DFT results

crystal & space group & functional & volume per atom [Å3/atom] \\
\hline
CoPtRu2Si4 & #6 & MACE-MPA-0 (machine-learned potential) & 13.7 \\
Hf4C3N & #221 & r²SCAN & 12.2 \\